Computed values

formula & space group & system & functional & surface energy γ [J m-2] \\
\hline
TiW$_4$ & I4/m, No. 87 & (110) surface plane, 19.9 Å slab & r2SCAN+rVV10 & 4.38 \\